1. amorphous InGaZnO_x (In/Ga/Zn molar ratio 3/1/2), O atom (neighbours Zn at 2.02 Å (which has 4 O), Zn at 2.02 Å (4 O), In at 2.08 Å (5 O), In at 2.10 Å (5 O); 2.67 Å from the defect) at an O vacancy (charge +2; the missing O was bonded to 4 In; nearest metals In at 2.0 Å, In at 2.3 Å, In at 2.4 Å, In at 2.4 Å and Ga at 3.3 Å): r2SCAN meta-GGA (remark: such values missed their lab check; a learned potential made the glass; includes a lasting rearrangement of the glass; the sign means little, as η is near 1) ¹⁷O quadrupole coupling constant (C_Q) 3.22 MHz, electric field gradient asymmetry parameter 1
2. amorphous InGaZnO_x (In/Ga/Zn molar ratio 5/1/6), O atom (bonded to 3 In and 1 Zn; 3.21 Å from the defect) at an O vacancy holding one H (charge +1; as H on metal; the missing O was bonded to 1 In, 1 Ga and 2 Zn; nearest metals Zn at 1.9 Å, In at 2.0 Å, Ga at 2.9 Å, Zn at 3.5 Å and Zn at 3.6 Å): r2SCAN meta-GGA (remark: such values missed their lab check; a learned potential made the glass; includes a lasting rearrangement of the glass; the sign means little, as η is near 1) ¹⁷O quadrupole coupling constant (C_Q) 2.31 MHz, electric field gradient asymmetry parameter 0.99
3. amorphous InGaZnO_x (In/Ga/Zn molar ratio 10/1/1), O atom (bonded to 4 In; 3.93 Å from the defect) at an O vacancy (charge 0; the missing O was bonded to 4 In; nearest metals In at 2.0 Å, In at 2.0 Å, In at 2.5 Å, In at 3.0 Å and Zn at 3.4 Å): HSE06 on r2SCAN geometries (remark: such values missed their lab check; a learned potential made the glass; it may ionize in a larger cell) ¹⁷O quadrupole coupling constant (C_Q) -2.13 MHz
4. low-density a-InGaZnO4 (ρ = 4.75 g/cm³), O atom (bonded to 1 In, 1 Ga and 1 Zn at 1.79 to 2.21 Å), defect-free, quenched sample 6: r2SCAN meta-GGA (remark: such values missed their lab check; a learned potential made the glass) ¹⁷O quadrupole coupling constant (C_Q) 4.67 MHz, electric field gradient asymmetry parameter 0.56
5. amorphous oxide of Ga and Zn in the atomic ratio 1:2, O atom (bonded to 4 Zn at 1.95 to 2.09 Å), defect-free, quenched sample 2: HSE06 on r2SCAN geometries (remark: such values missed their lab check; a learned potential made the glass) ¹⁷O quadrupole coupling constant (C_Q) -1.84 MHz
6. amorphous InGaZnO_x (In/Ga/Zn molar ratio 1/4/1), O atom (neighbours Ga at 1.91 Å (which has 5 O), Ga at 1.98 Å (6 O), In at 2.13 Å (5 O); 2.95 Å from the defect) at an O vacancy holding one H (charge -1; as H on metal; the missing O was bonded to 3 Ga; nearest metals Ga at 1.8 Å, Ga at 2.2 Å, Ga at 2.4 Å, Ga at 2.8 Å and Zn at 3.2 Å): LAK on r2SCAN geometries (remark: such values missed their lab check; a learned potential made the glass; it may ionize in a larger cell; metals trap two of the electrons, and in HSE06 such forms are almost never as stable as charge +1) ¹⁷O quadrupole coupling constant (C_Q) 4.38 MHz, electric field gradient asymmetry parameter 0.39
7. amorphous InGaZnO_x (In/Ga/Zn molar ratio 1/3/2), O atom (bonded to 3 Ga at 1.86 to 1.90 Å), defect-free, quenched sample 3: HSE06 on r2SCAN geometries (remark: such values missed their lab check; a learned potential made the glass) ¹⁷O quadrupole coupling constant (C_Q) 6.10 MHz
8. amorphous InGaZnO_x (In/Ga/Zn molar ratio 5/1/3), O atom (bonded to 2 In, 1 Ga and 1 Zn at 1.92 to 2.21 Å), defect-free, quenched sample 4: HSE06 on r2SCAN geometries (remark: such values missed their lab check; a learned potential made the glass) ¹⁷O quadrupole coupling constant (C_Q) 1.60 MHz
9. amorphous InGaZnO_x (In/Ga/Zn molar ratio 1/3/6), O atom (bonded to 1 In and 3 Zn; 3.29 Å from the defect) at an O vacancy holding two H (charge +2; as one H on metal and a hydroxyl; the missing O was bonded to 1 In, 1 Ga and 1 Zn; nearest metals Ga at 2.1 Å, Zn at 2.5 Å, In at 2.7 Å, Zn at 3.3 Å and Ga at 3.5 Å): r2SCAN meta-GGA (remark: such values missed their lab check; a learned potential made the glass) ¹⁷O quadrupole coupling constant (C_Q) 2.42 MHz, electric field gradient asymmetry parameter 0.64
10. amorphous InGaZnO_x (In/Ga/Zn molar ratio 2/1/3), O atom (of a hydroxyl; neighbours Zn at 2.01 Å (which has 4 O), Zn at 2.12 Å (4 O), In at 2.34 Å (5 O); H at 0.972 Å; 0.97 Å from the defect) at interstitial H (charge -1; as a hydroxyl; nearest metals Zn at 2.4 Å, Zn at 2.6 Å, In at 2.7 Å, In at 2.7 Å and Zn at 2.8 Å): LAK on r2SCAN geometries (remark: such values missed their lab check; a learned potential made the glass; it may ionize in a larger cell; metals trap two of the electrons, and in HSE06 such forms are almost never as stable as charge +1; includes a lasting rearrangement of the glass) ¹⁷O quadrupole coupling constant (C_Q) -5.90 MHz, electric field gradient asymmetry parameter 0.34
11. glassy In2O3, O atom (bonded to 3 In; 2.10 Å from the defect) at an O vacancy (charge +2; the missing O was bonded to 3 In; nearest metals In at 2.2 Å, In at 2.4 Å, In at 2.6 Å, In at 3.2 Å and In at 3.6 Å): r2SCAN meta-GGA (remark: such values missed their lab check; a learned potential made the glass) ¹⁷O quadrupole coupling constant (C_Q) -4.18 MHz, electric field gradient asymmetry parameter 0.78
12. amorphous oxide of In and Zn in the atomic ratio 1:2, O atom (bonded to 1 In and 3 Zn; 3.77 Å from the defect) at an O vacancy (charge 0; the missing O was bonded to 1 In and 3 Zn; nearest metals In at 1.9 Å, Zn at 2.0 Å, Zn at 2.5 Å, Zn at 2.6 Å and Zn at 3.3 Å): r2SCAN meta-GGA (remark: such values missed their lab check; a learned potential made the glass; the structure isn't a minimum in HSE06; includes a lasting rearrangement of the glass) ¹⁷O quadrupole coupling constant (C_Q) 2.34 MHz, electric field gradient asymmetry parameter 0.51
13. amorphous InGaZnO_x (In/Ga/Zn molar ratio 1/1/2), O atom (bonded to 2 In, 1 Ga and 1 Zn; 2.97 Å from the defect) at an O vacancy (charge 0; the missing O was bonded to 1 In, 1 Ga and 2 Zn; nearest metals In at 1.5 Å, Zn at 2.2 Å, Zn at 2.3 Å, Ga at 2.7 Å and Zn at 3.5 Å): LAK on r2SCAN geometries (remark: such values missed their lab check; a learned potential made the glass) ¹⁷O quadrupole coupling constant (C_Q) -3.84 MHz
14. amorphous InGaZnO_x (In/Ga/Zn molar ratio 2/1/2), O atom (bonded to 1 In and 2 Zn; 3.52 Å from the defect) at an O vacancy holding one H (charge +1; as H on metal; the missing O was bonded to 1 In, 1 Ga and 1 Zn; nearest metals Ga at 1.6 Å, Zn at 2.0 Å, In at 2.4 Å, Zn at 3.5 Å and Zn at 3.7 Å): r2SCAN meta-GGA (remark: such values missed their lab check; a learned potential made the glass) ¹⁷O quadrupole coupling constant (C_Q) 3.71 MHz, electric field gradient asymmetry parameter 0.14
15. amorphous oxide of In and Ga in the atomic ratio 1:2, O atom (bonded to 2 In and 2 Ga; 3.28 Å from the defect) at interstitial H (charge -1; as a hydroxyl; nearest metals Ga at 2.4 Å, In at 2.5 Å, In at 2.8 Å, Ga at 2.9 Å and Ga at 3.0 Å): r2SCAN meta-GGA (remark: such values missed their lab check; a learned potential made the glass; it may ionize in a larger cell; metals trap two of the electrons, and in HSE06 such forms are almost never as stable as charge +1) ¹⁷O quadrupole coupling constant (C_Q) 1.65 MHz, electric field gradient asymmetry parameter 0.30
16. glassy Ga2O3, O atom (neighbours Ga at 1.92 Å (which has 5 O), Ga at 1.96 Å (3 O), Ga at 2.03 Å (5 O), Ga at 2.10 Å (5 O); 3.53 Å from the defect) at an O vacancy (charge 0; the missing O was bonded to 3 Ga; nearest metals Ga at 1.2 Å, Ga at 1.9 Å, Ga at 2.5 Å, Ga at 3.3 Å and Ga at 3.4 Å): HSE06 on r2SCAN geometries (remark: such values missed their lab check; a learned potential made the glass; includes a lasting rearrangement of the glass) ¹⁷O quadrupole coupling constant (C_Q) -3.98 MHz, electric field gradient asymmetry parameter 0.88
17. amorphous InGaZnO_x (In/Ga/Zn molar ratio 4/1/1), O atom (bonded to 4 In at 2.07 to 2.20 Å), defect-free, quenched sample 1: LAK on r2SCAN geometries (remark: such values missed their lab check; a learned potential made the glass; the sign means little, as η is near 1) ¹⁷O quadrupole coupling constant (C_Q) 0.89 MHz
18. amorphous oxide of In and Zn in the atomic ratio 1:3, O atom (bonded to 2 In and 2 Zn at 1.96 to 2.19 Å), defect-free, quenched sample 3: r2SCAN with semicore states (remark: such values missed their lab check; a learned potential made the glass) ¹⁷O quadrupole coupling constant (C_Q) -1.95 MHz
19. amorphous oxide of In and Ga in the atomic ratio 3:1, O atom (bonded to 4 In; to 3 In without the defect; 3.60 Å from the defect) at interstitial H (charge +1; as a hydroxyl; nearest metals In at 2.7 Å, In at 2.8 Å, In at 2.8 Å, In at 3.0 Å and In at 3.0 Å): HSE06 on r2SCAN geometries (remark: such values missed their lab check; a learned potential made the glass; includes a lasting rearrangement of the glass) ¹⁷O quadrupole coupling constant (C_Q) 3.76 MHz
20. amorphous InGaZnO_x (In/Ga/Zn molar ratio 2/1/1), O atom (bonded to 2 In and 1 Ga at 1.82 to 2.23 Å), defect-free, quenched sample 1: r2SCAN with semicore states (remark: such values missed their lab check; a learned potential made the glass) ¹⁷O quadrupole coupling constant (C_Q) 4.42 MHz
21. amorphous In-Ga-Zn oxide (In:Ga:Zn = 2:3:1), O atom (bonded to 3 In and 1 Zn at 2.13 to 2.22 Å), defect-free, quenched sample 1: r2SCAN with semicore states (remark: such values missed their lab check; a learned potential made the glass) ¹⁷O quadrupole coupling constant (C_Q) 2.54 MHz
22. amorphous InGaZnO_x (In/Ga/Zn molar ratio 1/2/1), O atom (bonded to 1 In and 3 Ga; to 2 In and 2 Ga without the defect; 2.12 Å from the defect) at an O vacancy (charge 0; the missing O was bonded to 1 In and 2 Ga; nearest metals In at 1.6 Å, Ga at 1.7 Å, Ga at 2.1 Å, Ga at 3.5 Å and Ga at 3.7 Å): LAK on r2SCAN geometries (remark: such values missed their lab check; a learned potential made the glass) ¹⁷O quadrupole coupling constant (C_Q) 2.43 MHz
23. amorphous InGaZnO_x (In/Ga/Zn molar ratio 3/1/1), O atom (bonded to 3 In and 1 Zn; 3.89 Å from the defect) at interstitial H (charge +1; as a hydroxyl; nearest metals In at 2.6 Å, In at 2.7 Å, In at 2.8 Å, Ga at 2.8 Å and In at 3.0 Å): HSE06 on r2SCAN geometries (remark: such values missed their lab check; a learned potential made the glass) ¹⁷O quadrupole coupling constant (C_Q) 2.30 MHz
24. amorphous InGaZnO_x (In/Ga/Zn molar ratio 2/2/1), O atom (bonded to 2 In, 1 Ga and 1 Zn at 1.87 to 2.59 Å), defect-free, quenched sample 2: r2SCAN with semicore states (remark: such values missed their lab check; a learned potential made the glass) ¹⁷O quadrupole coupling constant (C_Q) -3.23 MHz
25. amorphous In-Ga-Zn oxide (In:Ga:Zn = 4:2:3), O atom (bonded to 2 In and 1 Ga; 3.00 Å from the defect) at interstitial H (charge +1; as a hydroxyl; nearest metals Zn at 2.5 Å, In at 2.6 Å, In at 2.9 Å, In at 3.1 Å and Ga at 3.2 Å): r2SCAN meta-GGA (remark: such values missed their lab check; a learned potential made the glass) ¹⁷O quadrupole coupling constant (C_Q) 3.99 MHz, electric field gradient asymmetry parameter 0.35
26. amorphous oxide of In and Ga in the atomic ratio 1:1, O atom (neighbours Ga at 1.86 Å (which has 3 O), Ga at 1.94 Å (5 O), In at 2.07 Å (7 O); 3.32 Å from the defect) at an O vacancy (charge 0; the missing O was bonded to 1 In and 2 Ga; nearest metals Ga at 1.6 Å, In at 1.6 Å, Ga at 2.7 Å, Ga at 3.0 Å and In at 3.2 Å): HSE06 on r2SCAN geometries (remark: such values missed their lab check; a learned potential made the glass) ¹⁷O quadrupole coupling constant (C_Q) 5.72 MHz, electric field gradient asymmetry parameter 0.48